Computed values

PbMgSe₂ (space group P4/mmm, No. 123) by BEEF-vdW → lowest Γ-point phonon frequency excluding acoustic modes (imaginary reported as negative) -88.49 cm^-1
Ga4Al4N5As3 (space group P3m1) by DFT-HSE06 → computed energy gap 0.00 eV